rev-vdW-DF2 with HSE06 band edges run on monoclinic As2Se3 [P21/c], P on Se's site, on the 4e site with 2 As neighbours at a mean 2.41 Å, with the pure elements as reservoirs (remark: not checked against measurements) finished: E_form (EF at midgap) = 1.16 eV, energetically most favorable charge state, Fermi level halfway between VBM and CBM = -1 e